Crystal; Symmetry; Case; Method; Remark; Formation energy [eV/atom]
Mn6O; P-31m; -; TM; -; -0.1
In4NPAs2; P-4m2; -; PBEsol; -; 0.0
Na2ScInCl6; R3; R3 ordering, 50% unlike pairs; SevenNet-0 (machine-learned potential); -; -1.8
ordered Sr0.2Ba0.8Se0.8S0.2; Immm; -; r2SCAN; -; -2.4
MgPb5Se2Te4; P3m1; -; PBEsol; -; -0.4
NdIr2Cd; Pmma; -; MACE-MPA-0 (machine-learned potential); -; -0.4
RbMgCuTe2; I-4m2; -; TM; -; -0.7
In3GaS4Te2; Cm; -; LDA; doubtful: it includes the strain energy of another functional's geometry; -0.5
BaCoBi2; Cmcm; ferromagnetic; PBEsol; -; -0.4
LiAg2NbSe4; P-42m; -; HSE06; -; -0.8
Pb4Zn3Te7; R3m; -; PBEsol; -; -0.2
CrW3C2N2; P-6m2; -; RPA@r2SCAN; -; -0.2